Computed values

Task: estimate the r2SCAN+rVV10 result for a Cl atom (in Cl5Si2; bonded to Si; one of 5 alike) of the adsorbed product of the step O-H* + Si2Cl6 → O-Si(SiCl3)Cl2* + HCl (SiCl3 = trichlorosilyl) on hydroxylated w-ZnO(10-10), 3.0 OH_t + 3.0 OH_b + 3.0 H2O per nm² (adsorbate coverage of 0.75 per nm²) (remark: the product may have lower forms).
Answer: d_Cl-Si 2.06 Å and height above the topmost non-hydrogen atom of the adsorbate-free surface 2.4 Å